Calculated properties

crystal, symmetry, method, mean plasma energy ħω_p [eV]
HoAgSb2, P4/nmm, "PBEsol, from the Fermi surface", 4.94